Simulation summary

a model fitted to full electron-phonon transport (PBEsol, on bands fitted to HSE06's) run on 1T-zirconium(IV) selenide finished: maximum n-type power factor = 12 μW/(cm K²)
a model fitted to full electron-phonon transport (PBEsol, on bands fitted to HSE06's) run on BaCu₂Se₂ (I4/mmm, #139) (remark: not converged) finished: maximum n-type power factor = 6 μW/(cm K²)
a model fitted to full electron-phonon transport (PBEsol, on bands fitted to HSE06's, with spin-orbit coupling) run on AlSb (F-43m), carriers: electrons finished: maximum n-type power factor = 46 μW/(cm K²)
a model fitted to full electron-phonon transport (PBEsol, on bands fitted to HSE06's) run on BeAl₂C₂ (R3m, #160), carriers: electrons finished: maximum n-type power factor = 50 μW/(cm K²)